formula; space group; functional; formation energy from the elements [eV atom⁻¹]
GeO16Si3Sn4; Imm2; r²SCAN+rVV10; -2.2